Computed values

## CeP2O7 (space group No. 19)
DFT (r2SCAN) results
EFG V_zz (Ce): -5.72 ×10²¹ V/m²
asymmetry parameter of the electric field gradient at Ce: 0.46

## C4H14Cl2N2OV (space group No. 15)
r2SCAN+rVV10 results
EFG V_zz (Cl): 9.34 ×10²¹ V/m²
asymmetry parameter of the electric field gradient at Cl: 0.40
modulus of the chlorine nuclear quadrupole coupling e²Qq/h: 18.5 MHz
highest nuclear quadrupole resonance frequency of chlorine: 9.47 MHz

## C40 NbSi2 (space group P6422)
DFT (r2SCAN) results
EFG V_zz (Nb): 2.58 ×10²¹ V/m²
asymmetry parameter of the electric field gradient at Nb: 0.92
modulus of the niobium nuclear quadrupole coupling e²Qq/h: 20.0 MHz
highest nuclear quadrupole resonance frequency of niobium: 3.08 MHz
EFG V_zz (Si): -2.59 ×10²¹ V/m²
asymmetry parameter of the electric field gradient at Si: 0.53

## C26H20N2O8 (space group No. 2)
r2SCAN+rVV10 results
EFG V_zz (N): -7.85 ×10²¹ V/m²
asymmetry parameter of the electric field gradient at N: 0.24
modulus of the nitrogen nuclear quadrupole coupling e²Qq/h: 3.88 MHz
highest nuclear quadrupole resonance frequency of nitrogen: 3.15 MHz

## Fr2CoCrS4 (space group No. 70)
r2SCAN+rVV10 results
EFG V_zz (Fr): -5.22 ×10²¹ V/m²
asymmetry parameter of the electric field gradient at Fr: 0.53
EFG V_zz (Co): 7.01 ×10²¹ V/m²
asymmetry parameter of the electric field gradient at Co: 0.78
modulus of the cobalt nuclear quadrupole coupling e²Qq/h: 71.2 MHz
highest nuclear quadrupole resonance frequency of cobalt: 14.3 MHz

## Ca3FeScSi3O12 (space group No. 206)
r2SCAN+U results
EFG V_zz (Sc): 2.29 ×10²¹ V/m²
asymmetry parameter of the electric field gradient at Sc: 0.00
modulus of the scandium nuclear quadrupole coupling e²Qq/h: 12.2 MHz
highest nuclear quadrupole resonance frequency of scandium: 2.61 MHz
EFG V_zz (Si): -1.68 ×10²¹ V/m²
asymmetry parameter of the electric field gradient at Si: 0.51

## Li3PaGe2Se6 (space group No. 12)
DFT (r2SCAN) results
EFG V_zz (Pa): 9.57 ×10²¹ V/m²
asymmetry parameter of the electric field gradient at Pa: 0.17
EFG V_zz (Ge): -0.71 ×10²¹ V/m²
asymmetry parameter of the electric field gradient at Ge: 0.22
modulus of the germanium nuclear quadrupole coupling e²Qq/h: 3.39 MHz
highest nuclear quadrupole resonance frequency of germanium: 0.563 MHz

## Ag2CrO5 (space group No. 15)
DFT (r2SCAN) results
EFG V_zz (Cr): -1.14 ×10²¹ V/m²
asymmetry parameter of the electric field gradient at Cr: 0.58
modulus of the chromium nuclear quadrupole coupling e²Qq/h: 4.15 MHz
highest nuclear quadrupole resonance frequency of chromium: 2.19 MHz